First-principles data

| crystal | space group | case | theory | result |
|---|---|---|---|---|
| YPtSi | Pnma | neutral Pt vacancy, 24-atom cell | DFT-HSE06 | electronic density of states near the Fermi level (within about 0.4 eV) 0.325 states/eV per atom |
| CuIn | C2/m, monoclinic | germanium on the indium site (next to 6 Cu and 6 In), sublattice concentration 1/15 | DFT (LDA) | electronic density of states near the Fermi level (within about 0.4 eV) 0.261 states/eV per atom |
| V5MoSi2 | P-4m2, tetragonal | zirconium on the vanadium site (site 1 of 2), sublattice concentration 1/20 | DFT-PBEsol | electronic density of states near the Fermi level (within about 0.4 eV) 1.076 states/eV per atom |
| YB6 | Pm-3m, cubic | vanadium on the yttrium site, sublattice concentration 1/8 | DFT-PBEsol | electronic density of states near the Fermi level (within about 0.4 eV) 0.139 states/eV per atom; electron spin polarization in an energy window around EF 3.33 %; total spin moment per cell 2.86 μB; highest spin magnetic moment among all atomic sites 2.142 μB |
| UAsS | P4/nmm, tetragonal | neutral hydrogen interstitial, supercell size: 24 atoms | DFT-PBEsol | electronic density of states near the Fermi level (within about 0.4 eV) 1.541 states/eV per atom; electron spin polarization in an energy window around EF 66.96 %; total spin moment per cell 17.59 μB; highest spin magnetic moment among all atomic sites 1.789 μB |
| SrIn4Ga3 | P4/mmm | - | DFT-PBEsol | electronic density of states near the Fermi level (within about 0.4 eV) 0.343 states/eV per atom |
| Y5InAl2 | Fmmm, orthorhombic | neutral aluminum antisite on the yttrium site (4-fold site), supercell size: 32 atoms | vdW-DF3-opt1 | electronic density of states near the Fermi level (within about 0.4 eV) 1.065 states/eV per atom |
| Ti5Pt3 | P-4m2, tetragonal | gold on the platinum site (12-fold site), sublattice concentration 1/12 | HSE12 | electronic density of states near the Fermi level (within about 0.4 eV) 0.429 states/eV per atom |
| Sc4SeS2 | R-3m, rhombohedral | neutral sulfur vacancy, supercell size: 28 atoms | HSE12s | electronic density of states near the Fermi level (within about 0.4 eV) 0.513 states/eV per atom |
| Zr5Pb3As | P6_3/mcm, hexagonal | neutral lead vacancy, supercell size: 36 atoms | DFT-HSE06 | electronic density of states near the Fermi level (within about 0.4 eV) 0.499 states/eV per atom |
| LaScPd6 | P4/mmm, tetragonal | - | rev-vdW-DF2 | electronic density of states near the Fermi level (within about 0.4 eV) 0.536 states/eV per atom |
| Fe3Co4NiB4 | Cmm2, orthorhombic | neutral nickel antisite on the iron site (next to 4 B, 8 Co, 2 Fe and 1 Ni), supercell size: 36 atoms | DFT-HSE06 | electronic density of states near the Fermi level (within about 0.4 eV) 0.233 states/eV per atom; electron spin polarization in an energy window around EF -11.18 %; total spin moment per cell 39.62 μB; highest spin magnetic moment among all atomic sites 3.002 μB |
| ZrTe2 | C2/m, monoclinic | antimony on the tellurium site, sublattice concentration 1/24 | r²SCAN+D3(BJ) | electronic density of states near the Fermi level (within about 0.4 eV) 0.244 states/eV per atom |
| V15Rh | Pm-3m, cubic | tungsten on the vanadium site (site 4 of 4), sublattice concentration 1/30 | DFT-PBEsol | electronic density of states near the Fermi level (within about 0.4 eV) 1.352 states/eV per atom |
| CoAl4 | I4/mmm, tetragonal | neutral aluminum vacancy (13-fold site), supercell size: 25 atoms | DFT-HSE06 | electronic density of states near the Fermi level (within about 0.4 eV) 0.299 states/eV per atom |
| HfPd9Bi2 | P4/mmm, tetragonal | neutral hafnium self-interstitial, supercell size: 24 atoms | BLYP | electronic density of states near the Fermi level (within about 0.4 eV) 0.504 states/eV per atom |
| TiHfCN | Pmm2, orthorhombic | neutral hafnium antisite on the titanium site (next to 4 C and 2 N), supercell size: 32 atoms | optB88-vdW | electronic density of states near the Fermi level (within about 0.4 eV) 0.281 states/eV per atom |
| cubic TiAl3 | - | - | HSE12s | electronic density of states near the Fermi level (within about 0.4 eV) 0.448 states/eV per atom |
| ZrRu3C | Pm-3m, cubic | tantalum on the zirconium site, sublattice concentration 1/8 | DFT-r2SCAN | electronic density of states near the Fermi level (within about 0.4 eV) 0.315 states/eV per atom |
| ThCuAsO | P4/nmm, tetragonal | - | DFT-PBEsol | electronic density of states near the Fermi level (within about 0.4 eV) 0.059 states/eV per atom |
| Ba6NO3F2 | C2/m | neutral Ba vacancy (site 2 of 2), 36-atom cell | r²SCAN+D4 | electronic density of states near the Fermi level (within about 0.4 eV) 0.137 states/eV per atom |
| Sc2SbBi | R-3m, rhombohedral | neutral bismuth antisite on the antimony site, supercell size: 28 atoms | DFT-r2SCAN | electronic density of states near the Fermi level (within about 0.4 eV) 0.175 states/eV per atom |
| MgWRh6 | P4/mmm, tetragonal | aluminum on the magnesium site, sublattice concentration 1/4 | vdW-DF2 | electronic density of states near the Fermi level (within about 0.4 eV) 0.807 states/eV per atom |
| Ti2RhPtCu2Al2 | P-4m2, tetragonal | neutral platinum vacancy, supercell size: 32 atoms | AM05 | electronic density of states near the Fermi level (within about 0.4 eV) 0.631 states/eV per atom |
| BaRhB | P4/nmm, tetragonal | copper on the rhodium site, sublattice concentration 1/8 | r²SCAN+SOC | electronic density of states near the Fermi level (within about 0.4 eV) 0.618 states/eV per atom |
| La8As3NS3 | R-3m | - | DFT-r2SCAN | electronic density of states near the Fermi level (within about 0.4 eV) 0.613 states/eV per atom |
| LaAuIn5 | P4/mmm, tetragonal | - | DFT-PBEsol | electronic density of states near the Fermi level (within about 0.4 eV) 0.441 states/eV per atom |
| Heusler TiCo2Al | - | niobium on the aluminum site, 25% Nb substitution | r²SCAN+rVV10 | electronic density of states near the Fermi level (within about 0.4 eV) 0.396 states/eV per atom; electron spin polarization in an energy window around EF 87.39 %; total spin moment per cell 5.979 μB; highest spin magnetic moment among all atomic sites 1.107 μB |
| PdCoO2 delafossite | - | rhodium on the palladium site, 25% Rh substitution | DFT-HSE06 | electronic density of states near the Fermi level (within about 0.4 eV) 0.132 states/eV per atom |
| Ni2GaGeO6 | R3, rhombohedral | aluminum on the gallium site, sublattice concentration 1/4 | BEEF-vdW | electronic density of states near the Fermi level (within about 0.4 eV) 0.235 states/eV per atom; electron spin polarization in an energy window around EF 94.85 %; total spin moment per cell 12 μB; highest spin magnetic moment among all atomic sites 1.221 μB |
| TiV5Sb2 | P-4m2, tetragonal | - | HSE12s | electronic density of states near the Fermi level (within about 0.4 eV) 0.601 states/eV per atom |
| CuAlGe | F-43m, cubic | neutral copper antisite on the aluminum site, supercell size: 24 atoms | DFT-r2SCAN | electronic density of states near the Fermi level (within about 0.4 eV) 0.267 states/eV per atom |